## ordered Ga0.125Al0.875N (Cm, monoclinic), V_N^0
DFT-r2SCAN results
total magnetic moment change ΔM upon vacancy formation: 1 μB

## Ga2AlN3 (Cmc21, orthorhombic), (110) surface
DFT-r2SCAN results
surface energy σ: 2.1 J/m2